Calculated properties

Calculations on the reactant complex of the gas-phase ligand exchange Ni(acac)2 + Si2H6 → NiH(acac) + CH3C(O)CHC(CH3)OSiH2SiH3 (triplet; acac: acetylacetonate) with PW6B95-D3(BJ)//ωB97X-D3(BJ) (remark: not checked against measurements; a ground state's spin is unsure) yield an enthalpy at 298 K relative to the separated reactants of -25.4 kJ/mol. Calculations on the reactant complex of the gas-phase protolysis Pt(CH3)2CpCl + HCl → Pt(CH3)CpCl2 + CH4 (singlet spin state) with r2SCAN-D4//ωB97X-D3(BJ) (remark: not checked against measurements) yield an enthalpy at 298 K relative to the separated reactants of -34.3 kJ/mol. With r2SCAN-D4//ωB97X-D3(BJ), we obtain for the reactant complex of the gas-phase reaction Hf(CH3O)3Cp + SiH(OSiH3)3 → HfH(CH3O)3 + Si(OSiH3)3(cyclo[CHCHCHCHCH]) (singlet; second reactant: a molecular model of a hydride; surface modeled: silica) (remark: not checked against measurements) an enthalpy at 298 K relative to the separated reactants of -47.4 kJ/mol. Calculations on the post-reactive complex for HfI₄ + Al(C₂H₅)₃ → Hf(C₂H₅)I₃ + Al(C₂H₅)₂I (ligand exchange, gas phase) (singlet spin state) with PW6B95-D3(BJ)//ωB97X-D3(BJ) (remark: not checked against measurements) yield an enthalpy at 298 K relative to the separated reactants of -96.3 kJ/mol. With PW6B95-D3(BJ)//ωB97X-D3(BJ), we obtain for the product complex of the gas-phase protolysis Ni(Me-amd)2 + HI → Ni(Me-amd)I + HMe-amd (singlet; HMe-amd: N,N'-dimethylacetamidine, Me-amd: N,N'-dimethylacetamidinate) (remark: not checked against measurements) an enthalpy at 298 K relative to the separated reactants of -157.1 kJ/mol. Calculations on the post-reactive complex for Ga(CH₃)₃ + SiF₄ → Ga(CH₃)₂F + SiF₃CH₃ (ligand exchange, gas phase) (singlet spin state) with PW6B95-D3(BJ)//ωB97X-D3(BJ) (remark: not checked against measurements) yield an enthalpy at 298 K relative to the separated reactants of -38.5 kJ/mol. Calculations on an intermediate of the gas-phase ligand exchange Rh(CH2CHCH2)3 + Zn(C2H5)2 → Rh(CH2CHCH2)2(C2H5) + Zn(CH2CHCH2)(C2H5) (singlet, with both the old and the new bonds, off the path) with PW6B95-D3(BJ)//ωB97X-D3(BJ) (remark: not checked against measurements) yield an enthalpy at 298 K relative to the separated reactants of -1.0 kJ/mol. Calculations on the post-reactive complex for ReF₆ + Al(CH₃)₂Cl → ReClF₅ + Al(CH₃)₂F (ligand exchange, gas phase) (spin doublet) with PBE0-D3(BJ)//ωB97X-D3(BJ) (remark: not checked against measurements; strong spin-orbit coupling is left out) yield an enthalpy at 298 K relative to the separated reactants of -62.1 kJ/mol. With ωB97M-V//ωB97X-D3(BJ), we obtain for the reactant complex of the gas-phase ligand exchange BCl(CH3)2 + Al(CH3)3 → B(CH3)3 + Al(CH3)2Cl (singlet) (remark: not checked against measurements) an enthalpy at 298 K relative to the separated reactants of -30.1 kJ/mol. With PBE0-D3(BJ)//ωB97X-D3(BJ) (ωB97X-V for some structures), we obtain for the reactant complex of the gas-phase reaction Mo(N(CH3)2)4 + cyclo[NHSiH2NHSiH2] → Mo(cyclo[NSiH2NHSiH2])(N(CH3)2)3 + HN(CH3)2 (singlet; second reactant: a molecular model of a silazane ring of two Si; surface modeled: silicon nitride) (remark: not checked against measurements; a structure keeps a stray imaginary mode) an enthalpy at 298 K relative to the separated reactants of -35.2 kJ/mol. Calculations on the product complex of the gas-phase protolysis PtF6 + (CH3)3CNH2 → Pt((CH3)3CNH)F5 + HF (triplet) with ωB97M-V//ωB97X-D3(BJ) (remark: not checked against measurements; strong spin-orbit coupling is left out) yield an enthalpy at 298 K relative to the separated reactants of -308.5 kJ/mol. Calculations on the encounter complex for gas-phase conversion of MoH₂Cl₂ and BH₃ into MoH₃Cl and BH₂Cl by ligand exchange (spin multiplicity 3) with PW6B95-D3(BJ)//ωB97X-D3(BJ) (remark: not checked against measurements) yield an enthalpy at 298 K relative to the separated reactants of -167.0 kJ/mol.